Simulation summary

Q: What does r²SCAN give for a Zn atom (bonded to 5 O; to 4 O without the defect; 2.40 Å from the defect) at interstitial H (charge -1; as a hydroxyl; nearest metals Zn at 2.4 Å, Zn at 2.5 Å, In at 2.6 Å, Zn at 3.0 Å and Ga at 3.4 Å) in amorphous InGaZnO4 (remark: such values missed their lab check; a learned potential made the glass; metals trap two of the electrons, and in HSE06 such forms are almost never as stable as charge +1)?
A: The quadrupole coupling C_Q of ⁶⁷Zn is 23.3 MHz and the field-gradient asymmetry η is 0.88.